bare (110)-oriented RuAl surface, ordered monolayer of the phosphonic acid C12H11O3P (R-PO(OH)2 → RPO3H* + ½ H2, R = biphenyl-4-yl), 2-molecule cell, 3.19 molecules/nm² / optB88-vdW on rev-vdW-DF2 geometries (remark: not checked against measurements; r2SCAN+rVV10's magnetism here may be an artefact; noisy by about 0.05 eV) / substrate work function before coating 4.92 eV
Ta(110) (clean surface), ordered monolayer of the thiol C6HF5S (R-SH → RS* + ½ H2, R = pentafluorophenyl), 2-molecule cell, 3.26 molecules/nm² / BEEF-vdW on rev-vdW-DF2 geometries (remark: not checked against measurements) / substrate work function before coating 5.01 eV
Ni(111) (clean surface), ordered monolayer of the phosphonic acid C8H19O3P (R-PO(OH)2 → RPO3H* + ½ H2, R = octyl), 1-molecule cell, 3.21 molecules/nm² / optB88-vdW on rev-vdW-DF2 geometries (remark: not checked against measurements; noisy by about 0.05 eV) / substrate work function before coating 5.38 eV
bare Ag(111), ordered monolayer of the phosphonic acid C12H11O3P (R-PO(OH)2 → RPO3H* + ½ H2, R = biphenyl-4-yl), 3.97 molecules per nm², 2 per cell / optB88-vdW on rev-vdW-DF2 geometries (remark: not checked against measurements; noisy by about 0.05 eV) / substrate work function before coating 4.81 eV
bare Ti(0001), ordered monolayer of the phosphonic acid C8H19O3P (R-PO(OH)2 → RPO3H* + ½ H2, R = octyl), 3.37 molecules per nm², 1 per cell / r²SCAN+rVV10 on rev-vdW-DF2 geometries (remark: not checked against measurements; r2SCAN+rVV10's magnetism here may be an artefact) / substrate work function before coating 4.62 eV
bare (110)-oriented RuO2 surface, ordered monolayer of the alcohol C8H18O (R-OH → RO* + H*, R = octyl, H* on a surface anion), 1-molecule cell, 2.55 molecules/nm² / BEEF-vdW on rev-vdW-DF2 geometries (remark: not checked against measurements; r2SCAN+rVV10's magnetism here may be an artefact) / substrate work function before coating 5.78 eV
Al(111) (clean surface), ordered monolayer of the phosphonic acid C18H39O3P (R-PO(OH)2 → RPO3H* + ½ H2, R = octadecyl), 2-molecule cell, 4.15 molecules/nm² / BEEF-vdW on rev-vdW-DF2 geometries (remark: not checked against measurements) / substrate work function before coating 4.27 eV
bare CoSi2(111), ending in a Si-Co-Si trilayer, ordered monolayer of the amine C6H7N (R-NH2 → RNH2*, R = phenyl), 3.28 molecules per nm², 2 per cell / r²SCAN+rVV10 on rev-vdW-DF2 geometries (remark: not checked against measurements) / substrate work function before coating 5.34 eV
bare tetragonal W2N(001), of the β-Mo2N type, ordered monolayer of the thiol C10H5F17S (R-SH → RS* + ½ H2, R = 1H,1H,2H,2H-perfluorodecyl), 2.73 molecules per nm², 1 per cell / r²SCAN+rVV10 on rev-vdW-DF2 geometries (remark: not checked against measurements) / substrate work function before coating 3.91 eV
bare Mo(110), ordered monolayer of the alcohol C10H5F17O (R-OH → RO* + ½ H2, R = 1H,1H,2H,2H-perfluorodecyl), 3.58 molecules per nm², 1 per cell / optB88-vdW on rev-vdW-DF2 geometries (remark: not checked against measurements; noisy by about 0.05 eV) / substrate work function before coating 4.85 eV